{"compound": "rhombohedral Sr2CuO2F", "space_group": "#166", "method": "DFT (r2SCAN)", "mean Bader charge (Sr) [e]": 1.60, "mean Bader charge (Cu) [e]": 0.44, "mean Bader charge (O) [e]": -1.38, "mean Bader charge (F) [e]": -0.89}
{"compound": "Mo2Co3Rh3", "space_group": "Pm", "method": "DFT (r2SCAN)", "nearest neighbours (Mo–Co) [Å]": 2.55, "nearest neighbours (Co–Co) [Å]": 2.56, "nearest neighbours (Mo–Rh) [Å]": 2.56, "nearest neighbours (Co–Rh) [Å]": 2.58}
{"compound": "orthorhombic Ba8In3Ga2", "space_group": "#65", "method": "DFT (r2SCAN)", "mean Bader basin volume (Ba) [Å³]": 37.1, "mean Bader basin volume (In) [Å³]": 55.8, "mean Bader basin volume (Ga) [Å³]": 58.7}
{"compound": "hexagonal Mg2Be3(PO4)3(OH)·6H2O", "space_group": "#173", "method": "r²SCAN shifted to the HSE06 gap", "onset of direct absorption at 1 per μm [eV]": 8.33, "calculated onset above band gap [eV]": 0.90, "onset of direct absorption at 10 per μm [eV]": 9.00, "direct absorption at 589 nm [per μm]": 0.00, "efficiency of an ideal solar cell 0.5 μm thick by direct absorption [%]": 0.0}
{"compound": "cubic Co4MnSe8", "space_group": "#216", "method": "r²SCAN + spin-orbit coupling", "spin magnetisation [T]": 0.14}
{"compound": "tetragonal Sr4IrAu", "space_group": "#123", "method": "DFT (r2SCAN)", "mean Bader basin volume (Sr) [Å³]": 24.0, "mean Bader basin volume (Ir) [Å³]": 53.4, "mean Bader basin volume (Au) [Å³]": 53.6}
{"compound": "hexagonal Zr2Co3Al", "space_group": "#194", "method": "DFT (r2SCAN)", "interband ε2 (0.5 eV)": 75, "interband ε2 (0.75 eV)": 57, "interband ε2 (1 eV)": 46, "interband ε2 (1.25 eV)": 43, "interband ε2 (1.5 eV)": 38, "interband ε2 (2 eV)": 27}
{"compound": "monoclinic PbNi3(P2O7)2", "space_group": "#14", "method": "r²SCAN+U", "magnetic moment [μB per atom]": 0.0}
{"compound": "tetragonal Ba2Au7Sn", "space_group": "#115", "method": "DFT (r2SCAN)", "mean interband ε2 from 800 to 2500 nm": 36}
{"compound": "cubic Cs2LiCmAt6", "space_group": "#225", "method": "r²SCAN+rVV10 shifted to the HSE06 gap", "refractive index at long wavelengths": 2.02, "electronic permittivity": 4.08, "refractive index at 589 nm": 2.10, "Abbe number": 18, "onset of direct absorption at 1 per μm [eV]": 3.61, "calculated onset above band gap [eV]": 0.11}
{"compound": "orthorhombic Y2Sn5", "space_group": "#59", "method": "DFT (r2SCAN)", "volume [Å³ per atom]": 27}
{"compound": "monoclinic Fr2Cr3Se6", "space_group": "#12", "method": "r²SCAN+rVV10", "magnetisation [T]": 0.31, "spin polarisation at Fermi level [%]": 67}
{"compound": "orthorhombic Ti4Sb2P", "space_group": "#55", "method": "DFT (r2SCAN)", "formation energy [eV per atom]": -0.8}
{"compound": "tetragonal Sc4AuAl3", "space_group": "#123", "method": "DFT (r2SCAN)", "remark": "metallic, and in good metals electrons carry most of the heat", "bulk over shear modulus": 2.23, "longitudinal sound speed [km/s]": 5.35, "transverse sound speed [km/s]": 2.83, "mean sound speed [km/s]": 3.17, "Debye temperature [K]": 351, "minimum lattice thermal conductivity [W/(m K)]": 0.85}
{"compound": "tetragonal NbPdAu2", "space_group": "#123", "method": "DFT (r2SCAN)", "field gradient Vzz (Nb) [×10²¹ V/m²]": 2.65, "field gradient's asymmetry (Nb)": 0.00, "quadrupole coupling size (Nb) [MHz]": 20.5, "highest NQR line (Nb) [MHz]": 3.42, "field gradient Vzz (Pd) [×10²¹ V/m²]": 3.58, "field gradient's asymmetry (Pd)": 0.00}
{"compound": "monoclinic NiSbTe", "space_group": "#14", "method": "DFT (r2SCAN)", "mean Bader charge (Ni) [e]": -0.08, "mean Bader charge (Sb) [e]": 0.27, "mean Bader charge (Te) [e]": -0.19}
{"compound": "monoclinic Sr6Pd2Cu", "space_group": "#12", "method": "r²SCAN+rVV10", "field gradient Vzz (Pd) [×10²¹ V/m²]": -0.68, "field gradient's asymmetry (Pd)": 0.38, "quadrupole coupling size (Pd) [MHz]": 10.9, "highest NQR line (Pd) [MHz]": 3.17, "field gradient Vzz (Cu) [×10²¹ V/m²]": 0.53, "field gradient's asymmetry (Cu)": 0.18}
{"compound": "Sb2S3", "space_group": "R-3m", "method": "r²SCAN+rVV10", "distance to the next valence band [eV]": 1.25}
{"compound": "Ca5Sn2", "space_group": "Cccm", "method": "DFT (r2SCAN)", "mean Bader charge (Ca) [e]": 1.24, "mean Bader charge (Sn) [e]": -2.67}
{"compound": "monoclinic CaPb2IrO6", "space_group": "#14", "method": "hybrid DFT (HSE06)", "calculated band gap [eV]": 0.7}
{"compound": "monoclinic SrNiIn", "space_group": "#12", "method": "DFT (r2SCAN)", "reflectance (450 nm) [%]": 49, "reflectance (550 nm) [%]": 52, "reflectance (633 nm) [%]": 55, "reflectance (650 nm) [%]": 56}
{"compound": "TbNi(SO4)(OH)3", "space_group": "P212121", "method": "hybrid DFT (HSE06)", "remark": "4f moments left out", "sizes of the largest moments within atomic spheres (Ni) [μB]": 1.72}
{"compound": "rhombohedral Tl2CeBr6", "space_group": "#148", "method": "r²SCAN+rVV10", "field gradient Vzz (Tl) [×10²¹ V/m²]": 5.07, "field gradient's asymmetry (Tl)": 0.00, "field gradient Vzz (Ce) [×10²¹ V/m²]": 4.89, "field gradient's asymmetry (Ce)": 0.00, "field gradient Vzz (Br) [×10²¹ V/m²]": 3.65, "field gradient's asymmetry (Br)": 0.28}
{"compound": "rhombohedral K4Pu3ZrTe8", "space_group": "#166", "method": "r²SCAN+rVV10", "states at Fermi level with spin-orbit coupling [per eV per atom]": 0.56}